1. monoclinic O2Zr (P2_1/c), germanium-magnesium pair (Ge_Zr–Mg_Zr), charge -1, spin 1/2, about C1 symmetry, nucleus: Zr with 7 O at 2.05 to 2.31 Å, 3.64 Å from the atom with the most spin: PBEsol on HSE06 geometries (remark: this charge is never the stable one; the isotropic part lacks core polarization) ⁹¹Zr anisotropic hyperfine coupling constant b (A∥ = a + 2b) -1.14 MHz
2. zircon-type O4SiZr, lanthanum-nitrogen pair (La_Zr–N_O), charge +1, spin 1/2, about C1 symmetry, nucleus: Zr with 7 O at 2.04 to 2.50 Å and 1 N at 2.26 Å, 2.26 Å from the atom with the most spin: HSE (remark: a lower, rearranged state exists; the isotropic part lacks core polarization) ⁹¹Zr anisotropic hyperfine coupling constant b (A∥ = a + 2b) -2.53 MHz
3. β-Ga2O3 (C2/m), Be on Ga's site next to Zr on Ga's site, charge +1, spin 1/2, on the Ga site with 4 O at a mean 1.84 Å and the Ga site with 6 O at a mean 2.00 Å, about C1 symmetry, nucleus: Zr with 6 O at 2.02 to 2.16 Å, part of the defect, 4.69 Å from the atom with the most spin: HSE (remark: the isotropic part lacks core polarization) ⁹¹Zr anisotropic hyperfine coupling constant b (A∥ = a + 2b) -0.07 MHz
4. ordered Hf0.5Zr0.5O2 (Pc), lanthanum-tungsten pair (La_Hf–W_Hf), polar orthorhombic phase, Hf and Zr in alternate (001) planes, charge -1, spin 1, about C1 symmetry, nucleus: Zr with 7 O at 2.03 to 2.26 Å, 3.45 Å from the atom with the most spin: r2SCAN on HSE06 geometries (remark: hardly checked against measurements for such a metal; the isotropic part lacks core polarization; in a test radical the isotropic part was over 25% off the all-electron value) ⁹¹Zr anisotropic hyperfine coupling constant b (A∥ = a + 2b) -0.28 MHz
5. wurtzite AlN (P63mc), Zr on Al's site next to Zr on Al's site, charge +1, spin 1/2, about Cs symmetry, nucleus: Zr with 4 N at 2.04 to 2.09 Å, part of the defect and with the most spin, mean of 2 alike: PBEsol on HSE06 geometries (remark: hardly checked against measurements for such a metal; the orbital term is left out, and may be large; the isotropic part lacks core polarization) ⁹¹Zr anisotropic hyperfine coupling constant b (A∥ = a + 2b) -23.9 MHz
6. cubic diamond (C), zirconium at a substitutional site (Zr_C), charge +1, spin 1/2, about Cs symmetry, nucleus: Zr with 12 C at 1.90 to 2.65 Å, part of the defect, 1.9 Å from the atom with the most spin: r2SCAN on HSE06 geometries (remark: the isotropic part lacks core polarization; in a test radical the isotropic part was over 25% off the all-electron value) ⁹¹Zr anisotropic hyperfine coupling constant b (A∥ = a + 2b) -25.2 MHz
7. α-Al2O3 (R-3c), Hf on Al's site next to Zr on Al's site, charge +1, spin 1/2, about C3 symmetry, nucleus: Zr with 6 O at 2.02 to 2.18 Å, part of the defect and with the most spin: DD-PBE0 on HSE06 geometries (remark: hardly checked against measurements for such a metal; the orbital term is left out, and may be large; the isotropic part lacks core polarization) ⁹¹Zr anisotropic hyperfine coupling constant b (A∥ = a + 2b) -10.6 MHz